Simulation summary

monoclinic LiNi<sub>3</sub>AlO<sub>5</sub> (#12), transition: Néel
functional: r²SCAN+U linear response
linear-response MFA antiferromagnetic transition temperature T_N: 320 K
paramagnetic Curie temperature θ<sub>p</sub> from linear-response theory: -202 K
magnon bandwidth from linear-response theory: 93 meV
magnon velocity v<sub>m</sub> calculated by the linear-response method: 31.1 km s⁻¹

trigonal BaRu<sub>2</sub>O<sub>6</sub> (#162), transition: Néel
functional: r²SCAN linear response
linear-response MFA antiferromagnetic transition temperature T_N: 922 K
paramagnetic Curie temperature θ<sub>p</sub> from linear-response theory: -927 K
magnon bandwidth from linear-response theory: 202 meV
magnon velocity v<sub>m</sub> calculated by the linear-response method: 71.4 km s⁻¹